DFT results

With GGA-PBEsol, we obtain for lithium and hafnium co-doped zinc blende AlN, 8.33 at.% Li and 16.7 at.% Hf on the cation sublattice (σ = 0, single SQS configuration, Al36Hf8Li4N48) (remark: not checked against measurements) a lattice constant a of 4.484 Å.
Calculations on a C atom (in C10H24N3W; bonded to 3 H and C; 4.8 Å above the adsorbate-free surface's top heavy atom; one of 3 alike) of the adsorbed product of the step O-H* + W(NtBu)2(NMe2)2 → O-W(NtBu)2(NMe2)* + HNMe2 on OH-terminated m-HfO2(-111) (terminal OH: 2.3 nm⁻², bridging OH: 2.3 nm⁻²) (adsorbed at a surface density of 0.76 × 10¹⁴ per cm²) with r²SCAN ΔSCF on r²SCAN+rVV10 geometries (remark: not checked against measurements; the product may have lower forms) yield a core-level C 1s binding-energy shift (relative to C bonded to 3 H and C in gaseous W(NtBu)2(NMe2)2) of 0.15 eV, an initial-state part of the C 1s shift (relative to C bonded to 3 H and C in gaseous W(NtBu)2(NMe2)2) of 0.86 eV and a final-state (screening) part of the C 1s shift (relative to C bonded to 3 H and C in gaseous W(NtBu)2(NMe2)2) of -0.71 eV.
Calculations on the reaction O-H* + La(iPrCp)3 → O-La(iPrCp)2* + iPrCpH (first ligand exchange) on α-cristobalite SiO2(101) with 4.9 single silanols per nm² (1.63 nm² cell) with RPBE//r²SCAN+rVV10 (remark: not checked against measurements) yield an adsorption energy before reaction (negative if bound) of 0.46 eV, a reaction energy (from the separated reactants to the separated products) of 0.21 eV, a reaction energy (from the separated reactants to the separated products, at the best site found) of -0.25 eV, a reaction energy (from the separated reactants to the adsorbed products, before desorption) of 0.42 eV and a desorption energy of the gaseous product of -0.21 eV.
Calculations on the aqueous cleavage of the Si-O bond of Si(CH3)(OH)2-OSiH3 (a cluster model of a low-k organosilicate) by water (no further explicit waters, etchant at 1 mol/L, associative path) with r²SCAN-D4/SMD//B3LYP-D4 (remark: this method missed its lab check; the change with temperature is unreliable) yield a log10 of the Eyring rate per bond in s⁻¹ (80 °C, in pure water) of -9.3 and a log10 of the Eyring rate per bond in s⁻¹ (160 °C, in pure water) of -6.1.